Simulation summary

formula, space group, method, energy above competing phases [meV/atom], states at Fermi level [per eV per atom]
Ta3N, "C2/m, monoclinic", DFT-r2SCAN, 45, 0.40
Hf5ZnB8, "R-3m, rhombohedral", DFT-r2SCAN, 23, 0.15